Mg2HfPd9 in P4/mmm / DFT (r2SCAN) / absorption cross section per unit volume of a small sphere in water from 400 to 700 nm: 13 μm²/μm³ / absorption cross section per unit volume of a small sphere in water from 700 to 1350 nm: 7.0 μm²/μm³
GaY4CSb in Cmcm / DFT (r2SCAN) / absorption cross section per unit volume of a small sphere in water from 400 to 700 nm: 16 μm²/μm³ / absorption cross section per unit volume of a small sphere in water from 700 to 1350 nm: 5.6 μm²/μm³
GaAu2Pd3 in Cmmm / DFT (r2SCAN) / absorption cross section per unit volume of a small sphere in water from 400 to 700 nm: 21 μm²/μm³ / absorption cross section per unit volume of a small sphere in water from 700 to 1350 nm: 4.7 μm²/μm³
RhRu2Sc3 in P4/mmm / DFT (r2SCAN) / absorption cross section per unit volume of a small sphere in water from 400 to 700 nm: 16 μm²/μm³ / absorption cross section per unit volume of a small sphere in water from 700 to 1350 nm: 9.4 μm²/μm³
Sn2Cu2Ca3P4 in P-3m1 / r2SCAN+rVV10 / absorption cross section per unit volume of a small sphere in water from 400 to 700 nm: 6.0 μm²/μm³ / absorption cross section per unit volume of a small sphere in water from 700 to 1350 nm: 0.45 μm²/μm³
NbNiP2 in Pnma / DFT (r2SCAN) / absorption cross section per unit volume of a small sphere in water from 400 to 700 nm: 12 μm²/μm³ / absorption cross section per unit volume of a small sphere in water from 700 to 1350 nm: 4.7 μm²/μm³
Ag10LaSr in Pmmm / DFT (r2SCAN) / absorption cross section per unit volume of a small sphere in water from 400 to 700 nm: 44 μm²/μm³ / absorption cross section per unit volume of a small sphere in water from 700 to 1350 nm: 4.0 μm²/μm³
Co2HfSc in Fm-3m / DFT (r2SCAN) / absorption cross section per unit volume of a small sphere in water from 400 to 700 nm: 10 μm²/μm³ / absorption cross section per unit volume of a small sphere in water from 700 to 1350 nm: 8.1 μm²/μm³
Hf2V3Ru in P63/mmc / DFT (r2SCAN) / absorption cross section per unit volume of a small sphere in water from 400 to 700 nm: 12 μm²/μm³ / absorption cross section per unit volume of a small sphere in water from 700 to 1350 nm: 2.9 μm²/μm³
As2Te in P-3m1 / r2SCAN+rVV10 / absorption cross section per unit volume of a small sphere in water from 400 to 700 nm: 6.5 μm²/μm³ / absorption cross section per unit volume of a small sphere in water from 700 to 1350 nm: 1.9 μm²/μm³
Mg4CuZn in I422 / DFT (r2SCAN) / absorption cross section per unit volume of a small sphere in water from 400 to 700 nm: 9.2 μm²/μm³ / absorption cross section per unit volume of a small sphere in water from 700 to 1350 nm: 1.4 μm²/μm³
ZnNi9V2 in P4/mmm / DFT (r2SCAN) / absorption cross section per unit volume of a small sphere in water from 400 to 700 nm: 8.9 μm²/μm³ / absorption cross section per unit volume of a small sphere in water from 700 to 1350 nm: 2.1 μm²/μm³